According to MACE-MPA-0 (machine-learned potential), ordered Mg0.25Cd0.25Zn0.5O [P3m1, #156] (remark: without LO-TO splitting) has a top optical phonon of 560 cm⁻¹.
At the PET-OMat-S (machine-learned potential) level, a neutral carbon vacancy defect (site 1 of 5) in TiNb2Ta2C5 [Cm, #8] (vs. pure elements, 30 atoms/cell) shows a defect formation energy of 0.28 eV.
According to DFT-PBEsol, AgCuBr2(11-20) [R3m, #160] (8.1 Å thick layer) has a surface energy of 0.06 J/m².
At the SevenNet-0 (machine-learned potential) level, Ca2Ti2O5S [Amm2] shows an energy of formation of -2.90 eV per atom.
According to DFT-HSE06, a sheet of BiSbSeTe2 [R3m] (1 layer) (remark: doubtful) has an electron affinity of 4.33 eV.
According to HSE06@PBE, Ge2N2O(010) [Cmc2_1, #36] (5.8 Å thick layer) has an ionization potential of 7.27 eV.
According to DFT-PBE, the (010) surface of Ca2PbO4 [Pbam] (9.9 Å film) has an electron affinity of 3.62 eV.
According to DFT-PBEsol, neutral fluorine at an interstitial site in GeSi2N4 [Pm, #6] (cell size N_atoms = 28) has a largest shift of a host atom of 0.397 Å.
According to DFT-PBEsol, a (001)-cut slab of chromium monoboride (roughly 9 angstroms thick) has a net moment of 0.19 μB per atom.
According to DFT (LDA), a neutral cobalt vacancy defect (site 2 of 2) in NiCo3Si8 [C2/m, #12] (vs. pure elements, 36 atoms/cell) (remark: doubtful: it includes the strain energy of another functional's geometry) has a defect formation energy of 2.87 eV.
At the DFT-PBE level, a neutral oxygen vacancy defect (site 4 of 6) in Zn5MgO6 [P3m1, #156] (vs. pure elements, 36 atoms/cell) shows a defect formation energy of 3.70 eV.
At the PET-OMAD-S (machine-learned potential) level, PdPt3Ge2Si2 [Cc] shows a shear modulus (Hill average) of 59.09 GPa, a Young's modulus (Hill average) of 158.5 GPa, a highest zone-centre vibration of the computed cell of 391.5 cm⁻¹ and an energy of mixing from Pd2GeSi and Pt2GeSi in the Pmn21 structure of -10.13 meV/atom.